DFT-PBEsol run on Pb2Ag2SeTeF2 in P4mm (remark: doubtful) finished: one-third of the trace of the high-frequency dielectric tensor = 11.38, polarization-averaged long-wavelength refractive index = 3.373
DFT-PBEsol run on Mg2ZrTi3O10 in #8 (remark: doubtful) finished: conduction-band effective mass = 2.59 m0